DFT results

[DFT-PBE] ScInGaN3 [P3m1], +2.25% uniaxial strain along [1-100]: strain energy = 3.565 meV atom⁻¹, uniaxial tensile stress (negative in compression) = 3.712 GPa
[DFT-PBEsol] BaO6PbZr2 [Pmm2], +3% biaxial strain in the (100) plane: strain energy = 19.01 meV atom⁻¹, average of the two in-plane principal stresses (tension taken as positive) = 6.398 GPa
[DFT-PBEsol] M'-yttrium tantalate [P2/c], +1.2% biaxial strain in the (010) plane: strain energy = 3.504 meV atom⁻¹, average of the two in-plane principal stresses (tension taken as positive) = 3.973 GPa
[MACE-MPA-0 (machine-learned potential)] Mg2CeCu9 [P63/mmc], -3% biaxial strain in the (11-20) plane: strain energy = 13.93 meV atom⁻¹, average of the two in-plane principal stresses (tension taken as positive) = -5.120 GPa
[PET-MAD-S 1.6 (machine-learned potential)] Ag2AlCu2 [R3m], +2.4% uniaxial strain along [0001]: strain energy = 3.548 meV atom⁻¹, uniaxial tensile stress (negative in compression) = 3.273 GPa
[DFT (r2SCAN)] AsPTa2 [Imm2], +1.5% uniaxial strain along [010]: strain energy = 2.577 meV atom⁻¹, uniaxial tensile stress (negative in compression) = 3.375 GPa
[DFT (r2SCAN)] SnSi3Ge4 [Pmm2], +2% biaxial strain in the (001) plane: strain energy = 7.698 meV atom⁻¹, average of the two in-plane principal stresses (tension taken as positive) = 2.653 GPa
[MACE-MPA-0 (machine-learned potential)] C2MnV [P-6m2], -2% uniaxial strain along [0001]: strain energy = 4.486 meV atom⁻¹, uniaxial tensile stress (negative in compression) = -8.374 GPa
[DFT-PBEsol] C2SiTi [P3m1], +0.8% biaxial strain in the (11-20) plane: strain energy = 1.124 meV atom⁻¹, average of the two in-plane principal stresses (tension taken as positive) = 2.430 GPa
[revPBE+D3(BJ)] Al6N3PAs2 [Cm], -4.5% uniaxial strain along [001], other dimensions held: strain energy = 16.82 meV atom⁻¹, uniaxial tensile stress (negative in compression) = -8.203 GPa
[DFT-PBE] NbO10TaV2 [Amm2], +2% biaxial strain in the (001) plane: strain energy = 6.029 meV atom⁻¹, average of the two in-plane principal stresses (tension taken as positive) = 3.325 GPa
[PET-MAD-S 1.6 (machine-learned potential)] B4Cr3 [Immm], +4.5% biaxial strain in the (100) plane, other dimensions held: strain energy = 62.63 meV atom⁻¹, average of the two in-plane principal stresses (tension taken as positive) = 26.63 GPa
[PET-OMat-S+D3(BJ) (machine-learned potential)] Ca2GeN4Ti [I-4], -3% biaxial strain in the (001) plane, other dimensions held: strain energy = 27.49 meV atom⁻¹, average of the two in-plane principal stresses (tension taken as positive) = -11.44 GPa
[PET-OMat-S (machine-learned potential)] W2MoO9 [Cmmm], +1.2% biaxial strain in the (001) plane: strain energy = 5.815 meV atom⁻¹, average of the two in-plane principal stresses (tension taken as positive) = 4.898 GPa
[GFN1-xTB (tight binding)] AsIn2P [P-4m2], +3% shear strain between [110] and [001]: strain energy = 1.779 meV atom⁻¹, shear stress σs = 0.711 GPa
[DFT-PBE] ZnSiN2 (zinc silicon nitride) [R3m], -0.8% biaxial strain in the (0001) plane: strain energy = 1.958 meV atom⁻¹, average of the two in-plane principal stresses (tension taken as positive) = -3.169 GPa
[PBE+D3(BJ)] nevskite (bismuth monoselenide) [P-3m1], -2.4% biaxial strain in the (0001) plane: strain energy = 7.985 meV atom⁻¹, average of the two in-plane principal stresses (tension taken as positive) = -1.738 GPa
[Stillinger-Weber (force field)] Hg2SeTe4Zn3 [Imm2], +3% biaxial strain in the (001) plane: strain energy = 10.02 meV atom⁻¹, average of the two in-plane principal stresses (tension taken as positive) = 1.854 GPa
[MACE-MPA-0 (machine-learned potential)] EuGd2O3 [Imm2], +4.5% uniaxial strain along [100], other dimensions held: strain energy = 13.93 meV atom⁻¹, uniaxial tensile stress (negative in compression) = 4.848 GPa
[rigid-ion Morse (force field)] Ba2O6SnTi [P4/mmm], -1.5% biaxial strain in the (110) plane: strain energy = 4.909 meV atom⁻¹, average of the two in-plane principal stresses (tension taken as positive) = -4.009 GPa
[EAM (force field)] Ag3Al3Cu4 [P3m1], +1.5% biaxial strain in the (0001) plane: strain energy = 3.804 meV atom⁻¹, average of the two in-plane principal stresses (tension taken as positive) = 2.614 GPa
[SevenNet-0 (machine-learned potential)] CsRbSc2Se4 [C2/m], -1% uniaxial strain along [001]: strain energy = 0.441 meV atom⁻¹, uniaxial tensile stress (negative in compression) = -0.482 GPa
[GFN1-xTB (tight binding)] AlGa3P4 [P-43m], +2.4% biaxial strain in the (001) plane: strain energy = 7.920 meV atom⁻¹, average of the two in-plane principal stresses (tension taken as positive) = 2.325 GPa
[DFT-PBE] Pb5SSe4 [Immm], +3.6% uniaxial strain along [001]: strain energy = 6.402 meV atom⁻¹, uniaxial tensile stress (negative in compression) = 1.955 GPa